| Crystal | Symmetry | Theory | Atomic volume [A^3/atom] |
|---|---|---|---|
| CaAuCl3 | P2/m | r²SCAN+rVV10 | 28.6 |